Simulation summary

orthorhombic zinc monoantimonide (010) on top of orthorhombic OsAs<sub>2</sub>(001)
functional: r2SCAN+rVV10
work of interfacial separation: 1.50 J m⁻²
shortest nearest-neighbour distance across the interface: 2.43 Å
interface dipole (ID): -0.352 eV

cubic lithium(110) on top of tetragonal V<sub>3</sub>B<sub>2</sub>(201), fit 2
functional: r2SCAN+rVV10
work of interfacial separation: 2.26 J m⁻²
shortest nearest-neighbour distance across the interface: 2.24 Å
work function of Li minus that of V<sub>3</sub>B<sub>2</sub>: -1.37 eV

antimony(0001) in contact with X1 oxyorthosilicate-type lanthanum oxyorthosilicate (−101)
functional: r2SCAN+rVV10
remark: this method failed a lab check: a work of adhesion's change between two substrates
work of separation (WoS): 0.350 J m⁻²
metal–substrate work of adhesion W<sub>a</sub> (not exceeding 2σ_metal): 0.351 J m⁻²
wetting angle θ: 80.4 °

tetragonal Nb<sub>3</sub>Si(110) on top of cubic copper(100), fit 4
functional: r2SCAN+rVV10
work of interfacial separation: 4.04 J m⁻²
shortest nearest-neighbour distance across the interface: 2.55 Å
work function of Nb<sub>3</sub>Si minus that of Cu: -0.217 eV

cubic aluminum(110) on top of trigonal silicon nitride (10-10)
functional: r2SCAN+rVV10
remark: this method failed a lab check: work of separation
work of interfacial separation: 2.48 J m⁻²

cubic YNi<sub>2</sub>(110) on top of tetragonal zinc tin antimonide (110)
functional: r2SCAN+rVV10
remark: this method failed a lab check: work of separation
work of interfacial separation: 2.53 J m⁻²

orthorhombic BaAg<sub>2</sub>(011) on top of cubic copper(111)
functional: r2SCAN+rVV10
work of interfacial separation: 1.77 J m⁻²
shortest nearest-neighbour distance across the interface: 2.49 Å
work function of BaAg<sub>2</sub> minus that of Cu: -2.66 eV

cubic gold(111) on top of monoclinic barium orthotitanate (10-1)
functional: r2SCAN+rVV10
remark: this method failed a lab check: work of separation
work of interfacial separation: 0.871 J m⁻²

orthorhombic Cu<sub>3</sub>Al(100) on top of tetragonal HgCdTe<sub>2</sub>(100) [zincblende (110)]
functional: r2SCAN+rVV10
remark: this method failed a lab check: work of separation
work of interfacial separation: 1.10 J m⁻²

Pnma CaTiO3(010) on Fm-3m LaN(100)
functional: r2SCAN+rVV10
work of interfacial separation: 3.26 J m⁻²
shortest nearest-neighbour distance across the interface: 2.05 Å
interface dipole (ID): 2.34 eV

cubic CoGa(110) on top of tetragonal Nb<sub>4</sub>O<sub>5</sub>(100)
functional: r2SCAN+rVV10
work of interfacial separation: 3.42 J m⁻²
shortest nearest-neighbour distance across the interface: 2.29 Å
work function of CoGa minus that of Nb<sub>4</sub>O<sub>5</sub>: 0.701 eV

Fm-3m NdSb(100) on F-43m AlSb(110)
functional: r2SCAN+rVV10
remark: this method failed a lab check: work of separation
work of interfacial separation: 0.558 J m⁻²